compound & case & theory & remark & result \\
\hline
CH$_{3}$C(N)NC(CH$_{2}$)CH$_{2}$* → CH$_{2}$C(CH$_{2}$)N* + CH$_{3}$CN* on Cu(111) & - & harmonic transition-state theory on RPBE//rev-vdW-DF2 & - & log10 of the forward rate constant in s⁻¹ (200 °C) -0.1; log10 of the forward rate constant in s⁻¹ (300 °C) 2.3; log10 of the forward rate constant in s⁻¹ (400 °C) 4.0; log10 of the backward rate constant in s⁻¹ (300 °C, per site at unit coverages) 7.5 \\
cyclo[CH(O)CH$_{2}$CH$_{2}$CHCHCH]* + * → cyclo[CCHCH(O)CH$_{2}$CH$_{2}$CH]* + H* over W(110) & - & harmonic transition-state theory on rev-vdW-DF2 & this method missed its lab check on barriers & log10 of the forward rate constant in s⁻¹ (200 °C) 10.0; log10 of the forward rate constant in s⁻¹ (300 °C) 10.6; log10 of the forward rate constant in s⁻¹ (400 °C) 11.0; log10 of the backward rate constant in s⁻¹ (300 °C, per site at unit coverages) 4.4 \\
the reaction CH3NH2* → CH3NH* + H* on Ru(10-11) & - & harmonic transition-state theory on RPBE//rev-vdW-DF2 & - & log10 of the forward rate constant in s⁻¹ (200 °C) 2.9; log10 of the forward rate constant in s⁻¹ (300 °C) 4.5; log10 of the forward rate constant in s⁻¹ (400 °C) 5.7; log10 of the backward rate constant in s⁻¹ (300 °C, per site at unit coverages) 1.9; log10 of the reaction probability per collision from the gas (300 °C) -6.1 \\
Rh(C$_{2}$H$_{4}$)(acac)* → Rh(C$_{2}$H$_{4}$)* + acac* on Rh(111) & acac: acetylacetonate & harmonic transition-state theory on rev-vdW-DF2 & this method missed its lab check on barriers & log10 of the forward rate constant in s⁻¹ (200 °C) 10.1; log10 of the forward rate constant in s⁻¹ (300 °C) 10.6; log10 of the forward rate constant in s⁻¹ (400 °C) 11.0; log10 of the backward rate constant in s⁻¹ (300 °C, per site at unit coverages) 10.6 \\
splitting of chemisorbed Mo(CH$_{2}$CHCH$_{2}$) into a molybdenum adatom and adsorbed CH$_{2}$CHCH$_{2}$ on Mo(110) & - & harmonic transition-state theory on rev-vdW-DF2 & this method missed its lab check on barriers & log10 of the forward rate constant in s⁻¹ (200 °C) 6.8; log10 of the forward rate constant in s⁻¹ (300 °C) 7.8; log10 of the forward rate constant in s⁻¹ (400 °C) 8.5; log10 of the backward rate constant in s⁻¹ (300 °C, per site at unit coverages) 6.6 \\
bond scission in SiH$_{2}$I$_{2}$* giving SiHI$_{2}$* + H* on Si-terminated tetragonal MoSi$_{2}$(112) after adsorption of an additional 16.9 Si atoms nm⁻² & periodic surface cell of 1.24 square nanometres & harmonic transition-state theory on RPBE//rev-vdW-DF2 & the surface itself rearranges; the layer rearranges into a lower form than its reference; the layer has a lower arrangement that the search missed; counts from the reactant's rearranged layer; a lower path, on which other bonds change too, may exist; the reactant is unbound in this method, so this means little & log10 of the forward rate constant in s⁻¹ (200 °C) 9.0; log10 of the forward rate constant in s⁻¹ (300 °C) 9.6; log10 of the forward rate constant in s⁻¹ (400 °C) 10.1 \\
SiI$_{2}$N(CH$_{3}$)$_{2}$(ads) → SiIN(CH$_{3}$)$_{2}$(ads) + I(ads) on Si-terminated NbSi$_{2}$(10$\bar{1}$2) & - & harmonic transition-state theory on optB88-vdW//rev-vdW-DF2 & the same calculation in rev-vdW-DF2 missed its lab check on barriers & log10 of the forward rate constant in s⁻¹ (200 °C) 9.9; log10 of the forward rate constant in s⁻¹ (300 °C) 10.3; log10 of the forward rate constant in s⁻¹ (400 °C) 10.7; log10 of the backward rate constant in s⁻¹ (300 °C, per site at unit coverages) 4.6 \\
OSiO(ads) → SiO(ads) + O(ads) on Si-terminated NiSi$_{2}$(111) & - & harmonic transition-state theory on rev-vdW-DF2 & this method missed its lab check on barriers & log10 of the forward rate constant in s⁻¹ (200 °C) -6.0; log10 of the forward rate constant in s⁻¹ (300 °C) -2.5; log10 of the forward rate constant in s⁻¹ (400 °C) -0.1; log10 of the backward rate constant in s⁻¹ (300 °C, per site at unit coverages) 8.3 \\
surface step Ir(CH$_{2}$CHCH$_{2}$)$_{2}$* + O* → Ir(CH$_{2}$CHCH$_{2}$)* + CH$_{2}$CH(CH$_{2}$)O* on the (111) face of iridium & - & harmonic transition-state theory on optB88-vdW//rev-vdW-DF2 & the same calculation in rev-vdW-DF2 missed its lab check on barriers; the barrier may be far too high, as the path may not begin at the reactant's lowest pose; only an estimate, as no saddle converged & log10 of the forward rate constant in s⁻¹ (200 °C, per site at unit coverages) -7.4; log10 of the forward rate constant in s⁻¹ (300 °C, per site at unit coverages) -3.8; log10 of the forward rate constant in s⁻¹ (400 °C, per site at unit coverages) -1.3; log10 of the backward rate constant in s⁻¹ (300 °C, per site at unit coverages) -2.0 \\
cleavage of hydrogen from surface-bound SiH$_{2}$N(CH$_{3}$)$_{2}$, with SiHN(CH$_{3}$)$_{2}$ and H both staying adsorbed, on C54-TiSi$_{2}$(111) terminated by silicon & - & harmonic transition-state theory on RPBE//rev-vdW-DF2 & - & log10 of the forward rate constant in s⁻¹ (200 °C) 5.6; log10 of the forward rate constant in s⁻¹ (300 °C) 6.9; log10 of the forward rate constant in s⁻¹ (400 °C) 7.8; log10 of the backward rate constant in s⁻¹ (300 °C, per site at unit coverages) 5.5 \\
reaction Co(EtCp)2* → Co(EtCp)* + (EtCp)* on Al/Co-terminated CoAl(110) & - & harmonic transition-state theory on RPBE//rev-vdW-DF2 & DFT didn't follow the whole path; the reactant is unbound in this method, so this means little & log10 of the forward rate constant in s⁻¹ (200 °C) 2.5; log10 of the forward rate constant in s⁻¹ (300 °C) 4.4; log10 of the forward rate constant in s⁻¹ (400 °C) 5.7 \\
elementary step TiI4* + AlH3* → AlH3I* + TiI3* on the Al-terminated (110) surface of γ-TiAl & - & harmonic transition-state theory on RPBE//rev-vdW-DF2 & may include the slab's own magnetism; an adsorbed state has a lower form, perhaps behind a barrier; only an estimate, as no saddle converged; further bonds break past the saddle & log10 of the forward rate constant in s⁻¹ (200 °C, per site at unit coverages) 11.1; log10 of the forward rate constant in s⁻¹ (300 °C, per site at unit coverages) 11.2; log10 of the forward rate constant in s⁻¹ (400 °C, per site at unit coverages) 11.2 \\
reaction Ti(CH3CH(CH3)O)2(NH)* → Ti(CH3CH(CH3)O)(NH)* + CH3CH(CH3)O* on N/Ti-terminated TiN(100) & - & harmonic transition-state theory on optB88-vdW//rev-vdW-DF2 & the same calculation in rev-vdW-DF2 missed its lab check on barriers & log10 of the forward rate constant in s⁻¹ (200 °C) -5.0; log10 of the forward rate constant in s⁻¹ (300 °C) -1.9; log10 of the forward rate constant in s⁻¹ (400 °C) 0.2; log10 of the backward rate constant in s⁻¹ (300 °C, per site at unit coverages) 7.6 \\
reaction Co(tmeda)* → Co(CH3N(CH3)CH2CHN(CH3)CH3)* + H* on Co(0001) & tmeda: tetramethylethylenediamine & harmonic transition-state theory on optB88-vdW//rev-vdW-DF2 & the same calculation in rev-vdW-DF2 missed its lab check on barriers; the barrier may be too low, as DFT didn't follow the whole path & log10 of the forward rate constant in s⁻¹ (200 °C) -1.1; log10 of the forward rate constant in s⁻¹ (300 °C) 1.4; log10 of the forward rate constant in s⁻¹ (400 °C) 3.2; log10 of the backward rate constant in s⁻¹ (300 °C, per site at unit coverages) 5.5 \\
the reaction AlH(N(CH3)3)* → Al(N(CH3)3)* + H* on Al-terminated RuAl(100) & - & harmonic transition-state theory on rev-vdW-DF2 & this method missed its lab check on barriers & log10 of the forward rate constant in s⁻¹ (200 °C) 4.4; log10 of the forward rate constant in s⁻¹ (300 °C) 6.0; log10 of the forward rate constant in s⁻¹ (400 °C) 7.1; log10 of the backward rate constant in s⁻¹ (300 °C, per site at unit coverages) 9.4 \\
the reaction PH3* → PH2* + H* on Si-terminated MnP-type RhSi(011) (axes b < a < c) & - & harmonic transition-state theory on r2SCAN+rVV10//rev-vdW-DF2 & the same calculation in rev-vdW-DF2 missed its lab check on barriers; the barrier may be too low, as DFT didn't follow the whole path & log10 of the forward rate constant in s⁻¹ (200 °C) 9.0; log10 of the forward rate constant in s⁻¹ (300 °C) 9.6; log10 of the forward rate constant in s⁻¹ (400 °C) 10.1; log10 of the backward rate constant in s⁻¹ (300 °C, per site at unit coverages) 6.5; log10 of the reaction probability per collision from the gas (300 °C) 0.0 \\